* HfO2 on Si(001), Si atom (bonded to 1 P at 2.33 Å and 3 Si at 2.37 to 2.42 Å; bonded to the added P; 1.6 Å into the Si from the interface) at a Si dangling bond (backed by two Si and one O) with P in place of the Si (charge 0; 0.4 Å into the Si from the interface) in a stack: r²SCAN ΔSCF on HSE06 geometries (remark: atoms' shifts narrowly missed their lab check; one small model of the interface; the frozen core made Si's shifts 12% too large in test molecules) binding-energy shift of the Si 2p photoemission line from its mean position in the defect-free Si interior 0.27 eV
* a-Si3N4 surface at coverages of 4.3 nm⁻² for NH2 and 4.3 nm⁻² for NH, etch step (*N)Si(OH)3 + H2O(g) → *NH + Si(OH)4(g) (H2O breaking the last Si-N back bond; once the site has reacted with 2 H2O), Si site with initial Si-O bond lengths of 1.62, 1.64 and 1.64 Å and Si-N of 1.75 Å, cleavage of the 1.75 Å bond, 1.16 nm² surface cell: transition-state theory on r²SCAN+rVV10 (remark: this method missed its lab check on barriers; its edge-sharing tetrahedra may be unusually reactive; one patch of a glass that a learned potential made; one site of one small amorphous model; the surface is metastable, as it has a lower form) log10 k (k in s⁻¹, reaction from the adsorbed state, 25 °C) -14.3, log10 k (k in s⁻¹, reaction from the adsorbed state, 250 °C) -3.0, log10 k (k in s⁻¹, reaction from the adsorbed state, 600 °C) 3.1
* Ga dangling bond (backed by two As and one O) with Mg in place of the Ga near the interface of Al2O3 on cation-terminated In0.5Ga0.5As(001), 0.4 Å deep in In0.5Ga0.5As, from interface 1 at its cation-terminated top (001) face bordering Al2O3: DFT (r2SCAN) (remark: one site in one model; not checked against measurements) passivation reaction energy (negative if exothermic) exchanging atoms with hcp Mg and α-Ga (Fermi level at mid-gap of In0.5Ga0.5As) -1.49 eV
* wurtzite AlN (P63mc), S on N's site next to S on N's site, in its lowest form at each charge: DD-r²SCAN (remark: the pair may not be bound; not checked against measurements) P_min (q = +1, E_F at VBM), lowest principal value of the elastic dipole tensor P_ij (P > 0 for expansion) 32.0 eV, middle principal elastic dipole moment at charge +1, Fermi level at VBM (sign convention: positive expands the crystal) 32.2 eV, P_max(q = +1, E_F = E_VBM), largest eigenvalue of the elastic dipole tensor (positive = expansion) 43.7 eV